Calculated properties

Ni2H [P-3m1], (10-11) surface, 9.6 Å film by HSE12s -> near-Fermi-level density of states (DOS, window half-width ≈ 0.2 eV) 0.147 states/eV per atom, electron spin polarization in an energy window around E_F -8.53 %, maximum local spin moment 0.978 μ_B
Fr2RbNbTe4 [I-42m], (1 0 0) slab, slab thickness = 18.4 Å by vdW-DF-cx (remark: doubtful: the cells may differ in a second way, such as a distortion that only some of them made, so their differences needn't come from the stated change) -> EA 3.63 eV
Y3Cu2 [Cmmm], (1 0 0) slab, slab thickness = 4.4 Å by MS0 -> WF 2.96 eV
Pb5S3SeTe [Imm2] by GAM -> hole effective mass m_h* harmonically averaged over directions 0.141 m_0
Pt3Cu [R-3m], (11-20) surface, 8.2 Å film by r2SCAN+SOC (remark: doubtful: it includes the strain energy of another functional's geometry) -> surface energy 2.16 J/m2
Cu8AgPd5In6Sn4 [Pm] by PBEsol -> near-Fermi-level density of states (DOS, window half-width ≈ 0.4 eV) 0.376 states/eV per atom
BaTiS4 [C2/c] by r2SCAN+D3(BJ) (remark: doubtful) -> hole effective mass m_h* harmonically averaged over directions 1.120 m_0
Ga2AlP3 [Pm], neutral Al vacancy (site 1 of 2), 24-atom cell, from the pure elements by r2SCAN+D3(BJ)-ATM (remark: doubtful: it includes the strain energy of another functional's geometry) -> energy of formation 5.25 eV
LuPtSn [P-62m], (10-10) slab, slab thickness = 6.4 Å by HSE06 -> theoretical band-gap energy 0.00 eV
HfZrPd2Ge2 [Pmn21] by PET-OMat-S+D3(BJ) (machine-learned potential) -> formation energy from the elements -0.92 eV atom⁻¹
Ti2NbB4 [Immm], neutral vacancy on the Ti sublattice (V_Ti), periodic cell with 35 atoms by r2SCAN -> average nearest-neighbor outward relaxation at the defect site 0.009 Å, max. displacement of host atoms 0.085 Å
Ta2V3Mo [R-3m], neutral interstitial N atom (N_i), 24 atoms per supercell, pure elements as reference by AM05 (remark: doubtful: it includes the strain energy of another functional's geometry) -> energy of formation -1.30 eV